First-principles data

Task: estimate the LDA result for Cu24Al7Pb in Imm2.
Answer: formation energy from the elements -0.14 eV per atom

Q: What does r2SCAN give for the (010) surface of TiV2N in C2221?
A: The surface energy γ is 2.61 J/m^2.

Task: estimate the r2SCAN result for orthorhombic KCuZrS3 (010) in Cmcm.
Answer: surface energy γ 0.33 J/m^2

Task: estimate the r2SCAN result for Mn5Os3 in Cmmm (remark: with spin-orbit coupling).
Answer: energy above the convex hull of competing phases 51 meV/atom